Calculated properties

crystal  symmetry  system  theory  result
C$_2$H$_4$Sb$_4$  Cc  at 1.5 GPa  GW (G0W0 from r2SCAN)  computed direct band gap 1.132 eV
TiFe$_2$Al  P4/mmm  (100)-plane biaxial strain: -2.25%, cell clamped out of plane  DFT-r2SCAN  electronic density of states near the Fermi level (within about 0.2 eV) 0.853 states/eV per atom; average band velocity magnitude at E$_F$ 2.214 10⁵ m/s; electron spin polarization in an energy window around E$_F$ -69.63 %; maximum site-projected spin moment 0.468 Bohr magnetons; total energy per atom referenced to zero strain 17.87 meV per atom; direction-averaged in-plane stress σ$_{ip}$ (positive for tension) -11.38 GPa